First-principles data

r2SCAN run on AlB2-type calcium diboride, (213̄1) facet finished: surface energy = 0.9 J/m²
r2SCAN run on tantalum oxide nitride (Pca2₁), (100) facet finished: surface energy = 1.6 J/m²
r2SCAN run on MnGe₂O₆ (P4₂/mnm), (100) facet finished: surface energy = 1.3 J/m²
r²SCAN+rVV10 run on In₃SbTe₃ (Cm), (310) facet finished: surface energy = 0.5 J/m²
r2SCAN run on stannite copper zinc tin selenide, (112) facet finished: surface energy = 0.4 J/m²
r²SCAN+rVV10 run on WONI (Pnma), (010) surface finished: surface energy = 0.1 J/m²
r²SCAN+rVV10 run on TaSe₅ (Cmcm), (010) facet finished: surface energy = 0.1 J/m²
r2SCAN run on ordered Zr₀.₂₅Ti₀.₇₅O₂ (P2), (111̄) facet finished: surface energy = 1.2 J/m²
r2SCAN run on AgZn₃AuO₅ (Cm), (010) facet finished: surface energy = 1.2 J/m²
r2SCAN run on ordered Ga₀.₅Al₀.₅Bi (P4̄m2), (100) facet finished: surface energy = 0.4 J/m²
r²SCAN+rVV10 run on Cs₂PbMgTe₄ (Fddd), (013) facet finished: surface energy = 0.2 J/m²
r2SCAN run on LiAl₃P₂S₂ (P4̄m2), (001) facet (remark: may be polar) finished: surface energy = 1.2 J/m²
r2SCAN run on ordered ZnTe₀.₁₂₅Se₀.₈₇₅ (F4̄3m), (211) facet (remark: may be polar) finished: surface energy = 0.7 J/m²
r2SCAN run on Cs₂Zn₃Sn₂ (I2₁3), (211) facet (remark: perhaps lowered by a distortion) finished: surface energy = 0.3 J/m²
r²SCAN+rVV10 run on NaIrSe₂ (P3̄m1), (101̄2) facet finished: surface energy = 0.8 J/m²
r²SCAN+rVV10 run on CsCu₄S₃ (P4/mmm), (102) facet finished: surface energy = 0.4 J/m²